Compound & System & Theory & Remark & Net s spin on the atom (in its PAW sphere) [electrons] & Net p spin on the atom (in its PAW sphere) [electrons] \\
\hline
amorphous InGaZnO4 & O atom (neighbours Ga at 1.87 Å (which has 4 O), Zn at 1.97 Å (4 O), Zn at 2.18 Å (3 O), In at 2.18 Å (4 O); 2.68 Å from the defect) at an O vacancy holding one H (charge 0; as H on metal; the missing O was bonded to 1 In and 3 Zn; nearest metals Zn at 1.7 Å, Zn at 1.9 Å, Zn at 2.6 Å, In at 2.7 Å and Ga at 3.2 Å) & r2SCAN & a learned potential made the glass; this form is never the stable one in HSE06 & 0.007 & 0.058 \\